First-principles data

| Formula | Space group | System | Method | Result | measured |
|---|---|---|---|---|---|
| L10 AgSbTe2 | - | - | r²SCAN+rVV10 | density 7.26 g/cm³; energy above competing phases 67 meV/atom; cohesive energy 2.79 eV/atom; states at Fermi level 0.35 per eV per atom | AgSbTe2 (Fm-3m): density = 7.12 g/cm³ (composition possibly Ag19Sb29Te52) |
| TlBi4O4Cl7 | C2221, #20 | - | HSE06+D3 | density 6.86 g/cm³; energy above competing phases 13 meV/atom | - |
| Ra5Sc4O11 | Cc, #9 | - | r2SCAN | density 6.90 g/cm³; energy above competing phases 38 meV/atom; cohesive energy 5.96 eV/atom | - |
| Co3Ni2RuP3 | Amm2, #38 | - | LDA | density 8.47 g/cm³; states at Fermi level 0.97 per eV per atom | - |
| Li2HfN2 | P-3m1, #164 | - | r2SCAN | density 7.41 g/cm³; energy above competing phases -111 meV/atom; cohesive energy 5.18 eV/atom | - |
| M'-YTaO4 | - | - | r2SCAN | density 7.53 g/cm³; energy above competing phases -67 meV/atom; cohesive energy 7.47 eV/atom | YTaO4 (M' monoclinic, P2/c): density = 7.55 g/cm³ (lightly doped phosphor) |
| Li7Pd4H6 | I4/mmm | no spin | r2SCAN | density 4.67 g/cm³; cohesive energy 2.88 eV/atom; states at Fermi level 0.12 per eV per atom | - |
| Li2PtAl | F-43m, #216 | - | r²SCAN+rVV10 | density 7.27 g/cm³; energy above competing phases -19 meV/atom; cohesive energy 3.97 eV/atom; states at Fermi level 0.33 per eV per atom | - |
| Ca2(PF6)2ClF | P-1, #2 | - | r2SCAN | density 2.97 g/cm³; energy above competing phases 7 meV/atom | - |
| Na2HgS2 | Ibam, #72 | - | r2SCAN | density 4.27 g/cm³; energy above competing phases 89 meV/atom; cohesive energy 2.55 eV/atom | - |
| TaWB2 | Amm2, #38 | - | r2SCAN | density 14.92 g/cm³; energy above competing phases -7 meV/atom; cohesive energy 7.69 eV/atom; states at Fermi level 0.33 per eV per atom | - |
| Li8Pd5H6 | I4/mmm, #139 | - | r2SCAN | density 5.01 g/cm³; energy above competing phases 21 meV/atom; cohesive energy 2.91 eV/atom; states at Fermi level 0.16 per eV per atom | - |
| Pd3AuGa4 | R3, #146 | - | PBE | density 10.47 g/cm³; energy above competing phases 13 meV/atom; cohesive energy 3.62 eV/atom; states at Fermi level 0.19 per eV per atom | - |
| CeO | Fm-3m | - | PBE | density 8.36 g/cm³; energy above competing phases -90 meV/atom; cohesive energy 6.60 eV/atom; states at Fermi level 1.19 per eV per atom | density = 7.9 g/cm³ |
| W2CO2 | P63/mmc, #194 | - | r2SCAN | density 12.01 g/cm³; energy above competing phases 28 meV/atom; cohesive energy 7.15 eV/atom; states at Fermi level 0.05 per eV per atom | - |
| MgSc3W6N12 | P312, #149 | - | r2SCAN | density 10.06 g/cm³; energy above competing phases 3 meV/atom; cohesive energy 6.62 eV/atom; states at Fermi level 0.08 per eV per atom | - |
| calcium-ferrite-type CaGa2O4 | Pnma, #62 | - | r2SCAN | density 5.63 g/cm³; energy above competing phases 8 meV/atom; cohesive energy 5.18 eV/atom | - |
| Cu3Au-type HfPt3 | - | spin-unpolarized | r2SCAN | density 19.78 g/cm³; cohesive energy 7.01 eV/atom; states at Fermi level 0.046 per eV per atom | - |
| Ba2Pt | P-3m1 | - | PBE | density 5.65 g/cm³; energy above competing phases -51 meV/atom; cohesive energy 3.77 eV/atom; states at Fermi level 0.48 per eV per atom | - |
| In2TeO6 | P42/mnm, #136 | - | r²SCAN+rVV10 | density 6.82 g/cm³; energy above competing phases 24 meV/atom; cohesive energy 4.39 eV/atom | - |
| Li2OsO5 | R32, #155 | - | r²SCAN+rVV10 | density 4.26 g/cm³; energy above competing phases 71 meV/atom; cohesive energy 4.71 eV/atom | - |
| CeRu2C2 | Fddd, #70 | - | r2SCAN | density 8.80 g/cm³; energy above competing phases 65 meV/atom; cohesive energy 6.55 eV/atom; states at Fermi level 0.63 per eV per atom | - |
| Zr8Ir8Ge8O | Cm | no spin | r2SCAN | density 11.56 g/cm³; cohesive energy 6.45 eV/atom; states at Fermi level 0.491 per eV per atom | - |
| Sc3SnB | Pm-3m, #221 | - | r²SCAN+rVV10 | density 4.41 g/cm³; energy above competing phases -3 meV/atom; cohesive energy 5.18 eV/atom; states at Fermi level 0.24 per eV per atom | - |